Calculations on the Pd(111)/Al0.67Sc0.33N(0001)/Pt(111) capacitor, listed top to bottom, with wurtzite Al0.67Sc0.33N, short-circuited (8 cation planes thick, ordered alloy with zigzag chains of the rarer cation, fcc Pt and fcc Pd strained to fit the film, abrupt single-domain model, polarized toward the top interface) with TASK on r²SCAN+rVV10 geometries (remark: not checked against measurements) yield an electric field across the film thickness (negative when opposing the polarisation) of -0.3 MV/cm. Calculations on a metal-ferroelectric-metal stack of (111)-oriented Pca2_1 ZrO2 and Ag(111) electrodes at zero bias (6 cation planes thick, fcc Ag strained to fit the film, abrupt single-domain model, polarization counted from cubic fluorite) with r²SCAN+rVV10 (remark: not checked against measurements; the electrode is strained by up to 6.2%) yield an electric field across the film thickness (negative when opposing the polarisation) of -3.2 MV/cm.